Calculated properties

Task: estimate the r²SCAN result for TlSbF4 (P21/c).
Answer: Pugh's ratio B/G 3.09, longitudinal acoustic velocity 2.11 km s⁻¹, transverse elastic wave velocity v_t 1.00 km s⁻¹, Debye-averaged speed of sound 1.13 km s⁻¹, T_D 129 K and minimum lattice thermal conductivity 0.34 W/mK

Task: estimate the r²SCAN result for Y6RhZn5 (No. 65) (remark: metallic, and in good metals electrons carry most of the heat).
Answer: Pugh's ratio B/G 1.94, longitudinal acoustic velocity 4.48 km s⁻¹, transverse elastic wave velocity v_t 2.47 km s⁻¹, Debye-averaged speed of sound 2.76 km s⁻¹, T_D 293 K and minimum lattice thermal conductivity 0.67 W/mK